| crystal | symmetry | system | theory | remark | ionization potential [eV] | measured |
|---|---|---|---|---|---|---|
| HgGeSe(110) surface | Pmn2_1, #31 | film thickness 16.6 Å | DFT-PBEsol | - | 4.6 | - |
| Cs2TlSb(100) surface | Imm2, #44 | film thickness 9.2 Å | WC | - | 1.5 | - |
| Cs2In2As2S | - | (110)-oriented film, thickness: approx. 12 Å, indexing: ordered cell, substitution: Rb for outermost Cs | HSE12 | - | 4.1 | - |
| MgLa2SiO6(100) surface | I4/m, #87 | film thickness 5.4 Å | DFT-r2SCAN | - | 5.8 | - |
| Pb6Se5Te(010) surface | C2/m, #12 | film thickness 13.1 Å | DFT-r2SCAN | - | 4.8 | - |
| Ba3In2O4S2(101) surface | I4/mmm, #139 | film thickness 8.4 Å | DFT-PBEsol | - | 4.6 | - |
| ordered LaAs0.5Sb0.5(11-20) surface | P6_3/mmc, #194 | film thickness 6.6 Å | HISS | doubtful: this k-mesh is coarse for a metal | 3.8 | - |
| KLuO2(11-20) surface | R-3m, #166 | film thickness 8.4 Å | DFT-r2SCAN | - | 3.6 | - |
| BaTaRhO6 | P312 | (11-20) surface, 5.3 Å film | DFT-PBEsol | - | 5.8 | - |
| Fe2Nb2O7(010) surface | C2/m, #12 | film thickness 12.1 Å | DFT-PBEsol | - | 5.0 | - |
| TaTi2O6 | P42/mnm | (001) surface, 8.9 Å film | PBEsol+SOC | - | 3.6 | - |
| bismuth triselenide (Bi2Se3) | R-3c, #167 | (0001) surface, film thickness 9.7 Å | MS-PBEl | - | 4.7 | - |
| InAlNSb | P3m1 | (11-20) surface, 3.9 Å film | TM | - | 5.2 | - |
| vanadium dioxide (VO2) | P-1, #2 | (100) surface, film thickness 4.6 Å | HSEsol | doubtful: this k-mesh is coarse for a metal | 6.4 | - |
| ScGeTaO6(100) surface | P4_2nm, #102 | film thickness 4.6 Å | DFT-HSE06 | - | 9.0 | - |
| BaMgBiH(100) surface | P4/nmm, #129 | film thickness 9.4 Å | EV93 | - | 2.9 | - |
| ScAgSe2 | P212121 | (001) surface, 19.6 Å film | vdW-DF-cx | - | 5.7 | - |
| FeAsTe | P21/c | (010) surface, 9.1 Å film | EV93 | - | 4.6 | - |
| InAlO3 | - | (100) film, about 10 Å thick (on the ordered crystal's own axes), with Se for the outermost O | MS-PBEl | - | 5.8 | - |
| MgY2GeO6(11-20) surface | R-3, #148 | film thickness 10.8 Å | DFT-PBEsol | - | 6.3 | - |
| SrGe2As2 | - | neutral germanium vacancy in a sheet, simulation box of 35 atoms | HSEsol | doubtful | 5.1 | - |
| Ba2ThAg2Se5(100) surface | C2/m, #12 | film thickness 19.0 Å | DFT-HSE06 | - | 4.7 | - |
| NiGaF6(10-10) surface | R-3, #148 | film thickness 5.6 Å | DFT-PBEsol | - | 8.8 | - |
| Li2Ba2SbBi | P-6m2 | (11-20) surface, 4.9 Å film | DFT-PBEsol | - | 2.7 | - |
| ordered Ga0.5Al0.5N(100) surface | Pca2_1, #29 | film thickness 13.6 Å | DFT-PBEsol | - | 5.7 | - |
| Cu2HgSiSSe3 | Cm | (010) surface, 4.0 Å film | MS-PBEl | - | 5.5 | - |
| copper germanium sulfide (Cu2GeS3) | Cmc2_1, #36 | (010) surface, film thickness 9.6 Å | DFT-HSE06 | - | 5.7 | - |
| SnPtS3Se | Cm, #8 | two-dimensional structure, layer count 1 | r²SCAN-L | doubtful | 6.3 | - |
| AlGeO3(10-10) surface | P-31m, #162 | film thickness 8.4 Å | WC | - | 6.6 | - |
| strontium selenite (SrSeO3) | P2_1/m, #11 | (001) surface, film thickness 18.7 Å | PBEsol+D3(BJ) | - | 5.6 | - |
| NaLi2Sb(110) surface | Fm-3m, #225 | film thickness 21.5 Å | r²SCAN+rVV10 | - | 3.9 | - |
| stishovite (SiO2) | P42/mnm | (001) surface, 9.4 Å film | DFT (LDA) | - | 6.8 | SiO2 (amorphous): ionisation energy 9.4 eV |